First-principles data

## Cu impurity at the Sigma 3 (112) symmetric tilt boundary about [1-10] in bcc Mo, replacing molybdenum 1.4 Å from the grain-boundary plane, one solute atom for every 0.73 nm²
r2SCAN meta-GGA results
remark: this method missed its lab check
solute binding energy relative to a substitutional site in bulk Mo, negative if bound: -0.32 eV

## gas-phase reaction BiMe3 + HF → BiMe2F + CH4
PBE0-D3(BJ) results
absolute value of the TS imaginary frequency: 1058 cm^-1
length of the F-H bond being cleaved at the first-order saddle point: 1.253 Å
length of the Bi-C bond being cleaved at the first-order saddle point: 2.593 Å
TS C-H bond distance (bond being made): 1.303 Å
TS Bi-F bond distance (bond being made): 2.421 Å

## RuCl2Br → RuClBr + Cl (gas phase)
r2SCAN-D4//ωB97X-D3(BJ) results
remark: not checked against measurements
BDE(0 K): 2.87 eV

## reaction Cu(dmap)2* → Cu(CH3N(CH3)CH2CH(CH2)O)(dmap)* + H* on Al-terminated θ-CuAl2(001) precovered with 3.8 CH3 per nm², 1.83 nm² cell, dmap: 1-dimethylamino-2-propoxide
RPBE//rev-vdW-DF2 results
remark: the surface itself rearranges; the layer rearranges into a higher form than its reference, and a lower one may exist; the search may have missed a lower arrangement of the layer
activation energy from the adsorbed reactant: 1.61 eV
transition-state energy relative to the gas-phase reactant: 0.12 eV

## Ru/W(110) (single adatom, 3% biaxial compression)
r2SCAN+rVV10 results
remark: this method missed its lab check on metal adatoms
energy change on adsorbing an isolated atom on the surface (negative if bound): -6.591 eV

## the first transition state in the aqueous oxidation of the Ge-H bond of Ge(GeH3)F2-H (a cluster model of germanium) by H2O2, 3 further explicit waters, etchant at 1 mol/L, multistep oxidation; at this point: Ge-O forms and 2 H transfers
ωB97M-V/SMD//B3LYP-D4 results
bond order (Wiberg) of the Ge–H linkage to the departing fragment: 0.90
IAO partial charge of the central Ge: 1.11 e
leaving H atom charge (IAO): -0.11 e
Ge-O WBO (bond being formed): 0.45

## the gas-phase protolysis HfI4 + N2H4 → Hf(NH2NH)I3 + HI
ωB97M-V//ωB97X-D3(BJ) results
remark: this method missed its lab check on activation energies; the saddle lies below the separated products
ΔH‡(298 K) relative to separated reactants on the singlet surface: -10.1 kJ mol⁻¹

## gaseous SO(OH), name: hydroxooxosulfur
ωB97X-D3(BJ) results
shortest S–O bond length (central atom to ligand): 1.467 Å
largest S–O separation between centre and ligand: 1.629 Å
O-S-O bond angle: 108 °

## the gas-phase dissociative ionization e⁻ + SbH2Me → SbH2⁺ + CH3 + 2 e⁻
CCSD(T)//ωB97X-D3(BJ) results
remark: not checked against measurements
0 K thermochemical limit for the reaction: 10.95 eV

## a-TiO$_{2}$ with a surface OH coverage of 4.1 per nm², H2O adsorbed on a full inhibitor layer of butylphosphonic acid (bound by BuPO3H2 + OH* → PC4H10O3* + H2O; 3.4 per nm²), 1.46 nm² surface unit cell
transition-state theory on r2SCAN+rVV10 results
remark: this method missed its lab check on layers' densities and losses; one patch of a glass that a learned potential made
Arrhenius E$_{des}$ for intact molecular desorption at 250 °C: 0.59 eV
base-10 logarithm of the Arrhenius A factor for non-dissociative desorption in s⁻¹ at 250 °C: 16.0
log10 of the molecular desorption rate constant in s⁻¹ at 150 °C: 8.9
log10 of the molecular desorption rate constant in s⁻¹ at 250 °C: 10.3
log10 of the molecular desorption rate constant in s⁻¹ at 350 °C: 11.2
log10 of the molecular desorption rate constant in s⁻¹ at 450 °C: 11.8

## a layer of atomic O on the Si-terminated PtSi(011) surface, axes b < a < c, 10.1 O atoms/nm²
BEEF-vdW on rescaled rev-vdW-DF2 geometries results
remark: the same calculation in rev-vdW-DF2 missed its lab check on pure metals; metastable, as a structure with a displaced host atom lies over 1 eV lower
mean adsorption energy per O atom (O taken from gaseous H2O minus H2, negative if exothermic): 0.26 eV

## diamond cubic elemental silicon, H interstitial paired with a substitutional Au atom, charge 0, spin 1, about Cs symmetry, nucleus: Si with 4 Si at 2.36 to 2.37 Å, 6.01 Å from the atom with the most spin, mean of 2 alike
PBEsol on HSE06 geometries results
remark: the ground state is unsure
net spin within the atom's Voronoi cell: 0.032 electrons

## gaseous RuF(CO)3, name: tricarbonylfluororuthenium
ωB97X-D3(BJ) results
d(Ru–F): 1.971 Å
shortest Ru–C bond length (central atom to ligand): 1.872 Å
largest Ru–C separation between centre and ligand: 1.980 Å
minimum bond angle θ(C–Ru–C): 91 °
maximum C–Ru–C valence angle: 178 °
C-Ru-F bond angle (min.): 89 °

## H interstitial near the m-HfO$_{2}$(001)/a-SiO$_{2}$ interface, host a-SiO$_{2}$, depth from interface 1: 1.5 Å, bonded neighbors: 1 O at q = +1, 1 Hf and 1 Si at q = -1
HSE06 hybrid DFT results
remark: one site in one model; shallow levels aren't counted
stable charge state with the Fermi level at the VBM of monoclinic HfO$_{2}$: 1 e
stable charge with the Fermi level at the CBM of monoclinic HfO$_{2}$: -1 e

## missing oxygen atom in amorphous Ga-Zn oxide with an Ga-to-Zn atomic ratio of 5:1, realization no. 4 of the 174-atom cell, electron chemical potential at the CBM, atomic reference ½O$_{2}$
HSE06 hybrid DFT results
remark: a learned potential made the glass; not checked against measurements
E$_{f}$ + E$_{m}$ (lowest formation energy, long-range migration barrier), q = +2: 5.33 eV

## O in hcp Ru at the symmetric tilt grain boundary with boundary plane (11-22) and rotation axis [1-100], one impurity atom per 0.95 nm²
RPBE results
remark: only its sign in r2SCAN was checked against measurements
Rice-Wang ΔW$_{sep}$ per solute, no solute migration to a better surface site after cleavage (< 0 embrittling): -3.74 eV

## m-ZrO$_{2}$ (011) slab in vacuum (P21/c, 8 cation layers), 38 Å² surface cell, each side modified by 1 × (−3 O, +2 N)
r2SCAN+rVV10 results
remark: not checked against measurements
average bond length d$_{avg}$ of surface N coordinated to 3 metal atoms: 2.15 Å
average q$_{Bader}$ of surface N bound to 3 cations: -1.70 e
average bond length d$_{avg}$ of surface O coordinated to 3 metal atoms: 2.14 Å
average q$_{Bader}$ of surface O bound to 3 cations: -1.34 e

## amorphous In-Ga-Zn oxide (In:Ga:Zn = 4:2:3), Zn atom (neighbours O at 1.89, 1.92, 2.03 and 2.13 Å; H at 1.80 Å; nearest metal Zn at 2.94 Å; 1.8 Å from the defect) at interstitial H (charge 0; as H on metal; nearest metals Zn at 1.8 Å, In at 2.0 Å, Zn at 3.1 Å, In at 3.1 Å and Zn at 3.1 Å)
LAK on r2SCAN geometries results
remark: a learned potential made the glass; the structure isn't a minimum in HSE06; the isotropic part lacks core polarization; this form is never the stable one in HSE06
a$_{iso}$(⁶⁷Zn): -52.9 MHz
⁶⁷Zn hyperfine tensor eigenvalue closest to zero: -38.7 MHz
intermediate-magnitude principal value of the ⁶⁷Zn hyperfine tensor: -45.7 MHz
⁶⁷Zn hyperfine principal value (largest in magnitude): -74.3 MHz

## Si-terminated C54-TiSi$_{2}$(111) with one Ti atom 1.8 Å below the surface replaced by Mg, axes chosen so that a < b < c
rev-vdW-DF2 results
remark: this method missed its lab check on pure metals; the clean surface is partly reconstructed
energy to replace one titanium atom with magnesium using the elemental solids as reservoirs: 1.84 eV
energy change on moving the impurity to this site from an equivalent site 4.7 Å below the surface: -0.93 eV

## free-standing rhombohedral (R3) HfO$_{2}$(111) slab with 5 cation layers, indexed on a 5.1 × 5.1 × 5.1 Å cell, in-plane lattice relaxed, with areas as cut, bare, faces named by its polarization as cut
r2SCAN+rVV10 results
remark: not checked against measurements; the film left that phase as it relaxed, and what it became depends on the search
average bond length in cation layer 1 from the positive polar surface: 2.104 Å
average bond length in cation layer 2 from the positive polar surface: 2.115 Å
average bond length in cation layer 3 from the positive polar surface: 2.115 Å
average bond length in cation layer 4 from the positive polar surface: 2.116 Å
average bond length in cation layer 5 from the positive polar surface: 2.098 Å

## LaOsGe3 (I4mm), r2SCAN structure
r2SCAN + Boltzmann transport with a constant mean free path results
remark: this method missed its lab check; the bands' parts of the mean Hall coefficient nearly cancel, so unequal scattering could change even its sign
ordinary low-field Hall coefficient R$_{H}$ for B ∥ a at 295 K (negative for electrons): 0.069 ×10⁻¹⁰ m³/C
ordinary Hall resistivity per unit field ρ$_{H}$/B at 295 K for weak B along c (negative for electron-like conduction): 1.68 ×10⁻¹⁰ m³/C
ordinary Hall coefficient R$_{0}$ in the weak-field limit at 295 K, averaged over directions (negative for electron-like carriers): 0.605 ×10⁻¹⁰ m³/C

## bare Cu(111), surface Cu atom (bonded to 9 Cu, and to O of the adsorbate; 0.1 Å above the adsorbate-free surface's top heavy atom) beside intact adsorbed EtCOOH, coverage 1.14 per nm²
RPBE ΔSCF on r2SCAN+rVV10 geometries results
remark: its lab check passed, but had no case like this
Cu 2p3/2 core-electron binding energy (CEBE) from E$_{F}$ on a scale anchored to one measured line: 932.47 eV
binding energy offset of the copper 2p3/2 photoemission peak from the substrate's own peak: -0.34 eV

## a-SiO$_{2}$ with a surface OH coverage of 4.1 per nm², tris(cyclopentadienyl)lanthanum adsorbed, 1.45 nm² periodic slab, gas held at 10 Pa
transition-state theory on ωB97M-V//r2SCAN+rVV10 results
remark: not checked against measurements; one patch of a glass that a learned potential made; the slab has a lower form
common logarithm of the fraction of sites occupied by the intact molecule at equilibrium at 250 °C, disregarding reactions: -0.2

## filled skutterudite LaRu$_{4}$P$_{12}$, cell and coordinates from the r²SCAN meta-GGA
PBEsol + Boltzmann transport with a constant mean free path results
remark: not checked against measurements
orbital MR (B ⊥ I, Bλ = 100 T nm, three-axis average): 1.0 %
orbital MR (B ⊥ I, Bλ = 1000 T nm, three-axis average): 32 %
longitudinal Lorentz-force magnetoresistance Δρ/ρ$_{0}$ (three-axis mean, B × mean free path = 100 T nm): 0.45 %
longitudinal Lorentz-force magnetoresistance Δρ/ρ$_{0}$ (three-axis mean, B × mean free path = 1000 T nm): 14 %

## wurtzite gallium(III) nitride (P6$_{3}$mc, No. 186), F interstitial paired with a P atom occupying a N lattice site, charge +1, atom: F with 1 P at 1.68 Å and 1 Ga at 1.94 Å, part of the defect
r2SCAN ΔSCF results
remark: such values missed their lab check, which had only other elements
F 1s core-level binding energy shift relative to substitutional F on the N site in charge state +2: -0.10 eV
initial-state F 1s binding-energy shift with respect to the F_N defect with charge +2: -0.37 eV
final-state contribution to the F 1s core-level shift relative to F on the N site in charge state +2: 0.27 eV

## Al(N(CH3)2)Cl adsorbed on Al-terminated RuAl(100)
rev-vdW-DF2 results
shortest Al–Ru bond length between adsorbate and surface: 2.41 Å
nearest-neighbour distance from adsorbate Al to surface Al: 2.66 Å
shortest N–Al bond length between adsorbate and surface: 2.06 Å
Al–N bond distance in the adsorbate: 1.94 Å
C–N bond distance in the adsorbate: 1.48 Å
Al–Cl bond distance in the adsorbate: 2.16 Å

## 4-atom Ir cluster on the bare α-MoO$_{3}$(010) surface, no reaction with the surface
GGA-PBEsol results
remark: the same calculation in r2SCAN+rVV10 missed its lab check; an atom lies within the surface; rests on an intact structure that is metastable against reacting with the surface
energy of the heaped or upright form less the flat-lying form: 0.27 eV

## B-doped polar orthorhombic HfO$_{2}$ (Pca2₁) with B on 6.25% of cation sites and charge-compensating vacancies on 1.56% of O sites, fully relaxed, one Hf$_{30}$B$_{2}$O$_{63}$ SQS, uniform shift-across (SA) switching path through Pbcm, O passing through the cation planes
r2SCAN meta-GGA results
remark: the same calculation in r2SCAN+rVV10 missed its lab check; real films switch at far lower fields
intrinsic E$_{c}$ from the steepest slope of the path (forward): 37.8 MV/cm
intrinsic coercive field for backward switching, from the steepest slope of the energy path: 25.1 MV/cm

## one lead atom on an unsupported, defect-free monolayer of 1H-MoTe$_{2}$, adsorption site, 63-atom periodic sheet
r2SCAN+rVV10 results
HOMO energy relative to the vacuum level on the atom's side: -4.40 eV
LUMO energy relative to the vacuum level on the atom's side: -3.81 eV

## amorphous Ga-Zn-O with Ga:Zn = 2:1, Zn atom (bonded to 4 O; 3.83 Å from the defect) at interstitial H (charge +1; as a hydroxyl; nearest metals Ga at 2.2 Å, Ga at 2.3 Å, Ga at 2.6 Å, Ga at 2.8 Å and Ga at 3.4 Å)
HSE06 on r2SCAN geometries results
remark: such values missed their lab check; a learned potential made the glass
C_Q(⁶⁷Zn): 23.9 MHz

## InGaZnO4 (P2/m), Zn on In's site, with its cations ordered, in its lowest form at each charge
HSEsol results
remark: the supercell may bias an open shell's anisotropy; not checked against measurements
lowest eigenvalue of the elastic dipole tensor in charge state 0 (positive for lattice expansion): -8.6 eV
intermediate principal elastic dipole component, charge 0 (sign convention: positive = expansive): -7.7 eV
maximum eigenvalue of the elastic dipole tensor P$_{ij}$ for q = 0 (positive = expansive): -2.8 eV

## electron-impact ion-pair formation from gas-phase AlClBr$_{2}$ giving AlBr$_{2}$⁺ and Cl⁻
PBE0-D3(BJ)//ωB97X-D3(BJ) results
remark: not checked against measurements
0 K thermochemical limit for the reaction: 8.88 eV